First-principles data

| Compound | Symmetry | Case | Theory | Remark | Result |
|---|---|---|---|---|---|
| amorphous ternary oxide containing gallium and zinc in a mole ratio of 1 to 2 | - | Zn atom (bonded to 4 O; 3.81 Å from the defect) at an O vacancy holding one H (charge +1; as H on metal; the missing O was bonded to 4 Zn; nearest metals Zn at 1.7 Å, Zn at 2.0 Å, Zn at 2.2 Å, Zn at 2.7 Å and Zn at 3.2 Å) | r2SCAN meta-GGA | such values missed their lab check; a learned potential made the glass | C_Q(⁶⁷Zn) 29.0 MHz; quadrupole asymmetry parameter η 0.76 |
| palladium | Fm-3m | under (111)[-1-12] shear, all other stress components relaxed | r2SCAN meta-GGA | a lower, probably false magnetic state was set aside; past the first instability in r2SCAN | d_min(Pd–Pd) at peak stress (neighbor pairs of the unstrained lattice) 2.62 angstrom; d_max(Pd–Pd) at peak stress over the neighbour pairs of the undeformed lattice 3.09 angstrom |